Task: estimate the HSE06 with spin-orbit coupling result for CaSc2Te4 (P2/m).
Answer: difference between the direct and fundamental band gaps (HSE06+SOC) 0.00 eV and decrease in the HSE06 bandgap on including SOC 0.31 eV

Q: What does r2SCAN give for Li3 P1 S4 (I-42m)?
A: The magnetization M is 0.00 Bohr magnetons per atom.